Simulation summary

Crystal; Symmetry; Functional; Remark; Formation energy [eV per atom]
triclinic AlTlCu2Se2S2; P1; PBEsol; -; -0.46
rhombohedral Zr2B; R3m; MACE-MPA-0 (machine-learned potential); -; -0.47
tetragonal ZnY2GeN4; I-4; PBEsol; -; -0.83
triclinic ordered NI0.5Br0.5Cl; P-1; PBEsol+D3(BJ); doubtful: it includes the strain energy of another functional's geometry; -0.28
tetragonal GaAl2Zr; I4/mmm; HSE06; -; -0.55
tetragonal Ti2K2F4BrCl3; I4mm; SevenNet-0 (machine-learned potential); -; -2.51
AuCu4In2Sn; Pmm2; optB86b-vdW; doubtful: it includes the strain energy of another functional's geometry; 0.05
trigonal ordered Ba0.5Sr0.5AgAs; P-3m1; PET-OMAD-S (machine-learned potential); -; -0.78
TlCu3Se2; C2/m; r²SCAN; -; -0.24
AgCuIn2S4; I-4; r²SCAN; -; -0.62
tetragonal ordered SrScIn0.25Ga0.75; I4mm; r²SCAN; -; -0.47
orthorhombic Al4NiRhRu2; Pmm2; r²SCAN; -; -0.87
Sc2AlF9; P-3m1; r²SCAN+D3(BJ)-ATM; -; -4.13
rhombohedral ordered Cd0.25Hg0.75Se0.75Te0.25; R3m; r²SCAN; -; -0.35
tetragonal SnCdK2S4; I-4; LDA; -; -0.93
tetragonal Cd2Tl3Cl7; I4/mmm; vdW-DF2; -; -1.29